Task: estimate the r2SCAN+rVV10 result for ZB GaN containing zirconium dopants on 12.5% of cation sites and compensating cation vacancies at a site fraction of 4.17% (σ = 0, single SQS configuration, Ga40Zr6N48).
Answer: mean net Bader charge of Zr 2.33 e, mean net Bader charge of Ga 1.64 e and mean net Bader charge of N -1.66 e

Q: What does r2SCAN+rVV10 give for polar orthorhombic (Pca21) ZrO2 (clamped to the polar phase's (111) plane at +2% biaxial strain, in its own lowest orientation)?
A: The mean net Bader charge of Zr is 2.69 e and the mean net Bader charge of O is -1.35 e.

Task: estimate the r2SCAN+rVV10 result for O-deficient t-ZrO2 (P42/nmc) with 1.56% of O sites vacant and uncompensated (constrained to polar-phase (001) (ε_biaxial = -2%), own most stable orientation, Zr32O63 per cell).
Answer: mean net Bader charge of Zr 2.66 e and mean net Bader charge of O -1.35 e

Q: What does r2SCAN+rVV10 give for O-deficient t-ZrO2 (P42/nmc) with 3.12% of O sites vacant and uncompensated (constrained to polar-phase (001) (ε_biaxial = 0%), own most stable orientation, Zr32O62 per cell)?
A: The mean net Bader charge of Zr is 2.62 e and the mean net Bader charge of O is -1.35 e.

Q: What does r2SCAN+rVV10 give for polar orthorhombic (Pca21) HfO2 with Zr on 75% of the cation sites, with the dopants filling adjacent cation planes in turn, normal to the polar phase's a axis (stress-free, Zr24Hf8O64 cell)?
A: The mean net Bader charge of Zr is 2.69 e, the mean net Bader charge of Hf is 2.73 e and the mean net Bader charge of O is -1.35 e.

Q: What does r2SCAN+rVV10 give for Zr-alloyed polar Pca2₁ HfO2 with Zr on 25% of cation sites (σ = 0, single SQS configuration, Hf24Zr8O64)?
A: The mean net Bader charge of Zr is 2.69 e, the mean net Bader charge of Hf is 2.73 e and the mean net Bader charge of O is -1.36 e.